{"compound": "TiN(100) (clean surface)", "system": "surface Ti atom (bonded to 5 N, and to S of the adsorbate; 0.1 Å below the adsorbate-free surface's top heavy atom) beside intact adsorbed EtSH, coverage 0.86 per nm²", "method": "PBEsol ΔSCF on r2SCAN+rVV10 geometries", "remark": "its lab check passed, but had no case like this", "XPS chemical shift of Ti 2p3/2 from the substrate component [eV]": 0.05}
{"compound": "bare C54-phase TiSi2(001)", "system": "surface Ti atom (bonded to 8 Si, and to I and Hf of the adsorbate; level with the adsorbate-free surface's top heavy atom; one of 2 alike) beside intact adsorbed HfI4, coverage 0.64 per nm²", "method": "r2SCAN ΔSCF on r2SCAN+rVV10 geometries", "remark": "its lab check passed, but had no case like this; the thin slab distorts; the surface is metastable, as it has a lower form", "XPS chemical shift of Ti 2p3/2 from the substrate component [eV]": 0.55, "initial-state component of the Ti 2p3/2 binding energy shift with respect to the substrate line [eV]": 0.86, "final-state term of ΔEB(Ti 2p3/2) relative to the substrate peak [eV]": -0.31}
{"compound": "bare TiO2 anatase (101) surface", "system": "surface Ti atom (bonded to 5 O, and to O of the adsorbate; 0.5 Å below the adsorbate-free surface's top heavy atom) beside the adsorbed product of the step MoO2Cl* → MoO2* + Cl* (earlier: MoO2Cl2 dissociates at its bond to Cl), coverage 0.86 per nm²", "method": "HSE06 ΔSCF on r2SCAN+rVV10 geometries", "remark": "its lab check passed, but had no case like this; the product may have lower forms; less sure for a transition metal in a compound", "XPS chemical shift of Ti 2p3/2 from the substrate component [eV]": -0.10}
{"compound": "Ru(0001) with 1 ML of H in fcc sites", "system": "Ti atom (in C8H25N4Ti, which has no bond to the surface; bonded to 4 N) of reacted Ti(NMe2)4 (turned into C8H25N4Ti (with H from the slab, with no bond to the surface)), coverage 0.99 per nm²", "method": "r2SCAN ΔSCF on r2SCAN+rVV10 geometries", "remark": "not checked against measurements; other products may be lower; a charge-transfer final state, so the main line may lie higher; less sure for a transition metal in a compound", "core-level Ti 2p3/2 binding-energy shift (relative to Ti bonded to 4 N in gaseous Ti(NMe2)4, after adding the adsorbate-free surface's work function) [eV]": 0.06, "final-state (screening) part of the Ti 2p3/2 shift (relative to Ti bonded to 4 N in gaseous Ti(NMe2)4, after adding the adsorbate-free surface's work function) [eV]": -2.87}
{"compound": "bare CoSi2(111) slab whose topmost trilayer is Si–Co–Si", "system": "Ti atom (in Cl3Ti; bonded to 3 Cl, and to 4 Si and 3 Co of the surface) of reacted TiCl4 (split into Cl3Ti (on Co and Si) and Cl (on Co and Si)), coverage 0.91 per nm²", "method": "PBEsol ΔSCF on r2SCAN+rVV10 geometries", "remark": "not checked against measurements; other products may be lower; less sure for a transition metal in a compound", "Ti 2p3/2 chemical shift from titanium bonded to 4 Cl in the free TiCl4 molecule, vacuum-referenced by adding the adsorbate-free surface's work function [eV]": -4.61}